Within optB86b-vdW, Re2ZrHfSi2 (space group P-62m, hexagonal) is found to have a formation energy of -0.78 eV/atom. Within vdW-DF, RuMg3C4 (space group Immm, orthorhombic) (remark: doubtful: it includes the strain energy of another functional's geometry) is found to have a formation energy of 0.10 eV/atom. InKClBr (space group P4mm, tetragonal) was studied in PBEsol, where its formation energy equals -1.29 eV/atom. Within PBE+U, Ni2Cd2OF6 (space group Fd-3m, cubic) is found to have a formation energy of -2.24 eV/atom.